YInCu [I4mm]
functional: optB88-vdW
volume per atom: 21 Å³/atom

kesterite Cu2ZnGeTe4, uniaxial strain ε = +2% along [100]
functional: vdW-DF3-opt2
lowest zone-center optical phonon frequency (negative if imaginary): 49.39 cm-1